Calculated properties

Experiment gives Ga2O3 (β) an electron affinity of 4 eV (bulk). At the r2SCAN+rVV10 level, a (0001)-oriented corundum-type Ga2O3 surface (film 4.5 angstroms in thickness) shows an E_vac − E_CBM of 3.48 eV. At the DFT (r2SCAN) level, a (110)-oriented ThSiO4 surface [I41/amd, No. 141] (film 10.1 angstroms in thickness) shows a valence band maximum below the vacuum level of 7.27 eV. At the DFT (PBE) level, a slab model of the (11-20) surface of CaAlSi (approximately 10 Å thick, indexed in the ordered unit cell, with Ba on the outermost Ca sites) shows an electronic DOS in a window of about ±0.2 eV centered on the Fermi energy of 0.433 states/eV per atom. According to WC, a (010)-oriented YScO3 surface [P21/m, No. 11] (film 5.6 angstroms in thickness) has a valence band maximum below the vacuum level of 4.22 eV. According to DFT (PBEsol), a neutral N vacancy in Ti4C3N [Pm-3m, No. 221] (32-atom simulation cell) has an average nearest-neighbor outward relaxation at the defect site of 0.098 Å and a largest displacement magnitude among host-lattice atoms of 0.098 Å. According to DFT (PBEsol), a (100)-oriented Nb2W2Mo surface [C2/m, No. 12] (film 19.4 angstroms in thickness) has a work function Φ of 3.29 eV. At the DFT (PBEsol) level, a (010)-oriented Hf2Nb3 surface [Fmmm, No. 69] (film 7.4 angstroms in thickness) shows a work function Φ of 4.04 eV. According to GFN1-xTB (tight binding), Nb substituting for Mo (site 2 of 2) in WMo3S8 [Cm] (1 in 6) (remark: doubtful: it relaxed to a cell whose proportions differ from the given one's by over 8%) has a calculated largest gap near EF of 0.766 eV and a calculated occupied-unoccupied gap of 0.000 eV.